HSE06 ΔSCF on r²SCAN+rVV10 geometries run on OH-terminated amorphous SiO₂ (4.1 OH nm⁻²), Si atom (in Cl4HOSi2; bonded to 3 Cl and Si) of the adsorbed product of the step O-Si(SiCl3)Cl2* + H2O → O-Si(SiCl3)Cl(OH)* + HCl (earlier: Si2Cl6 binds at O-H and loses Cl as HCl; SiCl3 = trichlorosilyl), coverage 0.69 per nm² (remark: not checked against measurements; one small patch, and a learned potential made the glass; the surface is metastable, as it has a lower form; the product may have lower forms) finished: Si 2p3/2 binding energy shift relative to Si bonded to 3 Cl and Si in gas-phase Si₂Cl₆ = -0.65 eV